Simulation summary

Compound, System, Method, Remark, "Em (long-range, from the deepest site), q = +2 [eV]"
O-site vacancy in 1:2 In:Zn amorphous oxide (cation atomic ratio), 156-atom sample no. 1, HISS, a learned potential made the glass; not checked against measurements, 1.44